RuIr5 [Cmmm, #65], (100) surface, slab thickness = 5.7 Å | rMS-RPBEl (remark: doubtful: it includes the strain energy of another functional's geometry) | specific surface energy 3.3 J m⁻²
ScZrAl [I4mm, #107], (100) surface, slab thickness = 11.0 Å | GGA-PBEsol | specific surface energy 1.8 J m⁻²
Ti6InSb2 [P-62m, #189], (10-10) surface, slab thickness = 18.8 Å | MACE-MPA-0 (machine-learned potential) | specific surface energy 1.4 J m⁻²
ZnInNO [Pmc21, #26], (010) surface, slab thickness = 17.4 Å | optB88-vdW (remark: doubtful: it includes the strain energy of another functional's geometry) | specific surface energy 1.8 J m⁻²
Nb4AuAlC2 [P-6m2, #187], (11-20) surface, slab thickness = 7.8 Å | GGA-PBEsol | specific surface energy 2.8 J m⁻²
Ti8Ta6Al [R-3, #148], (0001) surface, slab thickness = 11.2 Å | HSE (remark: doubtful: it includes the strain energy of another functional's geometry) | specific surface energy 2.1 J m⁻²
MnTiF6 [Fm-3m, #225], (001) surface, slab thickness = 15.8 Å | HSE | specific surface energy 0.3 J m⁻²
Sc6Ru5Sn [Immm, #71], (001) surface, slab thickness = 20.3 Å | GGA-PBEsol | specific surface energy 2.2 J m⁻²
Sc4RhPt2Zn [R-3m, #166], (10-10) surface, slab thickness = 5.3 Å | HSE (remark: doubtful: it includes the strain energy of another functional's geometry) | specific surface energy 1.5 J m⁻²
Cr3B2 [P4/mbm, #127], (101) surface, slab thickness = 8.9 Å | SevenNet-l3i5 (machine-learned potential) | specific surface energy 4.4 J m⁻²
PdAg2 [Pnma, #62], (001) surface, slab thickness = 9.1 Å | SevenNet-l3i5 (machine-learned potential) | specific surface energy 1.0 J m⁻²
MgLaIrSi2 [I-4m2, #119], (100) surface, slab thickness = 6.2 Å | HSE03 (remark: doubtful: it includes the strain energy of another functional's geometry) | specific surface energy 1.5 J m⁻²